r²SCAN+rVV10 gives an m-Hf0.5Zr0.5O2 (-111) slab in vacuum (P21/c, 5 cation layers) (Hf/Zr alternating plane by plane, coverage of 1 added O (as peroxide) per 44 Å² on each face) (remark: not checked against measurements) a mean bond length in cation layer 1 (counted from the face with the higher vacuum level) of 2.120 Å, a mean bond length in cation layer 2 (counted from the face with the higher vacuum level) of 2.134 Å, a mean bond length in cation layer 3 (counted from the face with the higher vacuum level) of 2.133 Å, a mean bond length in cation layer 4 (counted from the face with the higher vacuum level) of 2.135 Å and a mean bond length in cation layer 5 (counted from the face with the higher vacuum level) of 2.117 Å.
r²SCAN+rVV10 predicts that a freestanding HfO2 membrane with (100) faces and 6 cation layers, derived from the polar oIII polymorph (Pca2_1) (bulk P along [001], NH3 surface density of 2 per 25 Å² on each of the two faces) (remark: not checked against measurements; it may have no barrier to the lower form; only metastable) has a mean bond length in cation layer 1 (counted from the surface, mean of both faces) of 2.132 Å, a mean bond length in cation layer 2 (counted from the surface, mean of both faces) of 2.128 Å and a mean bond length in cation layer 3 (counted from the surface, mean of both faces) of 2.130 Å.